palladium ditelluride (PdTe2) (space group P-3m1) by r2SCAN with spin-orbit coupling → separation of the Weyl points nearest the Fermi level by r2SCAN 0.00 Å⁻¹
As3CuSn2 (space group Cc) by r2SCAN with spin-orbit coupling → separation of the Weyl points nearest the Fermi level by r2SCAN 0.00 Å⁻¹